compound  symmetry  case  method  remark  result
amorphous In-Ga-Zn oxide (In:Ga:Zn = 2:1:1)  -  Ga atom (bonded to 5 O; 3.48 Å from the defect) at interstitial H (charge +1; as a hydroxyl; nearest metals In at 2.6 Å, Ga at 2.6 Å, In at 2.7 Å, Ga at 2.8 Å and In at 2.8 Å)  DFT-r2SCAN  not checked against measurements; a learned potential made the glass; without the cell's charged background, about 0.2 eV higher per unit of positive charge; with the core hole its sign may differ  initial-state Ga 1s binding-energy shift (relative to its element's mean in the defect-free film) -0.07 eV; initial-state Ga 1s binding-energy shift (relative to the same atom without the defect) 0.06 eV
wurtzite AlN with P on 8.33% of the anion sites  -  stress-free, Al48P4N44 cell  DFT-HSE06  this method missed its lab check  calculated band gap (counting any defect levels) 4.62 eV
amorphous SiOCN with 11% H (modelled as Si40O40N18C10H14)  -  one Xe atom, at one cell's bottleneck, in a ring of 11 Si, 2 C, 2 N and 7 O atoms, centred 2.32 Å from the nearest atom of the undisturbed glass, closest contact Xe to H 2.56 Å, at the transition state  r2SCAN+rVV10  the glass is a bond-switching model  harmonic wavenumber of the guest with the glass held still (highest mode) 130 cm-1; harmonic wavenumber of the guest with the glass held still (2nd highest mode) 100 cm-1
bare TiN(100)  -  MoCl5 adsorbed on a full inhibitor layer of butanal (bound by butanal → C4H7O* + ½ H2; 5.6 per nm²), less one molecule per cell,, 1.78 nm² cell  rev-vdW-DF2//r2SCAN+rVV10  not checked against measurements; its electronic state is in doubt; the adsorbed precursor is ionized, so this holds only at about one per cell  molecular adsorption energy (negative if bound) -1.33 eV
bare CoSi2(111) slab whose topmost trilayer is Si–Co–Si  -  surface Si atom (bonded to 3 Co and 3 Si, and to C of the adsorbate; level with the adsorbate-free surface's top heavy atom) beside reacted ZnMe2 (split into CH3Zn (on Co) and CH3 (on Si)), at a coverage of 0.91/nm²  RPBE ΔSCF on r2SCAN+rVV10 geometries  its lab check passed, but had no case like this; other products may be lower  core-level Si 2p3/2 binding energy (from the Fermi level, calibrated to one measured line) 99.07 eV; core-level Si 2p3/2 binding-energy shift (relative to the substrate's own line) -0.43 eV
a bilayer of MoSSe (S-Mo-Se from the bottom) on MoSSe (Se-Mo-S from the bottom) in AbA BcB stacking  -  sites lettered from the bottom, anions in capitals, doped by two symmetric gates, carriers at 300 K, atoms held fixed  rev-vdW-DF2 with spin-orbit coupling  not checked against measurements; rough if the carriers fill a light pocket  Fermi level minus the valence band maximum with 3×10¹³ holes per cm² -82 meV; Fermi level minus the valence band maximum with 1×10¹³ holes per cm² -16 meV; Fermi level minus the valence band maximum with 0.3×10¹³ holes per cm² 26 meV; Fermi level minus the conduction band minimum with 0.3×10¹³ electrons per cm² -64 meV; Fermi level minus the conduction band minimum with 1×10¹³ electrons per cm² -31 meV; Fermi level minus the conduction band minimum with 3×10¹³ electrons per cm² 3 meV
gaseous W(PF3)  -  name: (trifluorophosphine)tungsten  B2GP-PLYP-D3(BJ)//ωB97X-D3(BJ)  not checked against measurements; includes a large, rough spin-orbit shift; a ground state's spin is unsure  vertical ionization energy 7.34 eV; adiabatic ionization energy 6.85 eV
Au2Bi  No. 227  at the r2SCAN equilibrium geometry  DFT-PBEsol  -  mean Fermi velocity 8.58 ×10⁵ m/s
Ga2O3 in the amorphous phase  -  O atom (neighbours Ga at 1.87 Å (which has 3 O), Ga at 1.87 Å (4 O), Ga at 1.94 Å (5 O); 2.42 Å from the defect) at an O vacancy (charge 0; the missing O was bonded to 3 Ga; nearest metals Ga at 1.3 Å, Ga at 1.7 Å, Ga at 3.0 Å, Ga at 3.2 Å and Ga at 3.3 Å)  LAK with a full core hole on r2SCAN geometries  such values missed their lab check; a learned potential made the glass; includes a lasting rearrangement of the glass  shift of the onset of the O K-edge absorption (relative to the same atom without the defect) -0.06 eV; shift of the centroid of the O K-edge absorption (relative to the same atom without the defect) -0.28 eV
the aqueous cleavage of the Ge-O bond of Ge(OH)2F-OGe(OH)3 (a cluster model of GeO2) by HCl  -  3 further explicit waters, etchant at 1 mol/L, its parts already together, associative path  r2SCAN-D4/SMD//B3LYP-D4  this method missed its lab check  Gibbs energy barrier at 25 °C (largest rise from the reactants or any minimum reached first) 31.2 kJ/mol; log10 of the Eyring rate per bond in s⁻¹ (25 °C, 1 mol/L of preassociated etchant) 7.3
tetragonal (P42/nmc) ZrO2 with Ca on 3.12% of the cation sites and Ta on 6.25% of the cation sites  -  stress-free, one quasi-random Zr29Ta2CaO64 cell  r2SCAN+rVV10  -  mean Bader charge of Ta 3.00 e; mean Bader charge of Zr 2.70 e; mean Bader charge of Ca 1.59 e; mean Bader charge of O -1.34 e
HfCp2Cl2 adsorbed on hydroxylated monoclinic ZrO2(-111), with 4.5 bridging OH per nm²  -  coverage 0.75 per nm², reacted: split into HfC10H10Cl (on O) and Cl (on Zr), 1 Hf-Cl bond opened  RPBE-D3//r2SCAN+rVV10  not checked against measurements; other products may be lower  reactive adsorption energy from the gas (negative if exothermic) -1.73 eV